Simulation summary

Formula; Space group; Case; Theory; E_surf [J/m^2]
Y6Pt2C; P21/c; (10-4) surface; r²SCAN; 1.1